1. AlHF2 adsorbed on Ru(0001): rev-vdW-DF2 shortest bond from adsorbate Al to surface Ru 2.55 Å, shortest bond from adsorbate F to surface Ru 2.29 Å, shortest bond from adsorbate H to surface Ru 1.69 Å, longest Al-F bond length within the adsorbate 1.74 Å, Al-H bond length within the adsorbate 1.91 Å
2. AlHF2 adsorbed on Al-terminated RuAl(100): rev-vdW-DF2 shortest bond from adsorbate Al to surface Ru 2.58 Å, shortest bond from adsorbate Al to surface Al 2.69 Å, shortest bond from adsorbate F to surface Al 1.88 Å, Al-F bond length within the adsorbate 1.84 Å, Al-H bond length within the adsorbate 1.60 Å